PBEsol on rescaled r²SCAN geometries gives a single S atom inserted into amorphous TiSi (mean over cells, without zero-point energy) (remark: not checked against measurements; one hop may have a higher saddle; an unconverged hop may be higher; for H in metallic glasses such barriers are mostly above the measured ones; a learned potential made the glass) a per-atom activation energy of the permeation coefficient with spin-triplet S₂ gas as the reference of 0.18 eV.